[r2SCAN meta-GGA] IrRhZrMg (space group F-43m): compression modulus = 178 GPa
[r2SCAN meta-GGA] InOF (space group P41212): compression modulus = 132 GPa
[r²SCAN+rVV10] C16H15NO2 (space group P-1): compression modulus = 10 GPa
[r2SCAN meta-GGA] Er(SeO3)F (space group P21/c): compression modulus = 75 GPa
[r2SCAN meta-GGA] Ni20Y6P13 (space group P-6): compression modulus = 170 GPa
[r2SCAN meta-GGA] Mg2Pd3Si2 (space group R3m): compression modulus = 121 GPa
[r2SCAN meta-GGA] SrScPt2Ga (space group I-4m2): compression modulus = 97 GPa
[r²SCAN+rVV10] ordered Cd0.8Zn0.2Se (space group R3m): compression modulus = 56 GPa
[r2SCAN meta-GGA] ZnAgSrSi2 (space group I-4m2): compression modulus = 76 GPa
[r2SCAN meta-GGA] Zn5IrNi4 (space group P4/mmm): compression modulus = 180 GPa
[r2SCAN meta-GGA] Ga3O3(AsO4) (space group R3m): compression modulus = 160 GPa
[r2SCAN meta-GGA] Sc2Pd9In (space group P4/mmm): compression modulus = 159 GPa
[r²SCAN+rVV10] BiYCa (space group I4/mmm): compression modulus = 42 GPa
[r2SCAN meta-GGA] GaZn2CoBa (space group P4/mmm): compression modulus = 63 GPa
[r²SCAN+rVV10] In4AsSe3 (space group I4/mmm): compression modulus = 66 GPa
[r2SCAN meta-GGA] BaCuZnGe2 (space group I-4m2): compression modulus = 66 GPa
[r2SCAN meta-GGA] Sn6Co4Mg (space group I-42m): compression modulus = 111 GPa
[r2SCAN meta-GGA] Al4Mo2Sc (space group I4/mmm): compression modulus = 146 GPa
[r²SCAN+rVV10] C3H10Cd2N2Se2 (space group Cmc21): compression modulus = 24 GPa
[r2SCAN meta-GGA] Al5Ru4Ni (space group P4/mmm): compression modulus = 210 GPa
[r2SCAN meta-GGA] Al3Pt12Nb (space group P4/mmm): compression modulus = 250 GPa
[r2SCAN meta-GGA] Ta2Hf (space group P63/mmc): compression modulus = 163 GPa
[r2SCAN meta-GGA] Mo2Ta2C3 (space group C2/m): compression modulus = 248 GPa
[r2SCAN meta-GGA] Zn5Au4Co (space group P4/mmm): compression modulus = 135 GPa